DFT results

PBEsol gives Pt in I4/mmm, No. 139 a near-Fermi-level density of states (DOS, window half-width ≈ 0.2 eV) of 1.097 states/eV per atom and a mean Fermi speed of 6.698 10⁵ m/s.